{"formula": "iridium adatom on freestanding polycrystalline-type graphene with a 21.8° tilt grain boundary of pentagon-heptagon (5-7) dislocations", "case": "transition-state structure for through-plane migration across the sheet", "xc": "r2SCAN+rVV10", "perpendicular distance from the mid-plane of the sheet [Å]": 0.17, "Bader partial charge of iridium [e]": 0.78, "site-projected moment of Ir (Hirshfeld scheme) [Bohr magnetons]": 0.00, "total spin moment M_tot [Bohr magnetons]": 0, "minimum Ir–C distance [Å]": 1.91, "E_def(sheet) [eV]": 11.82}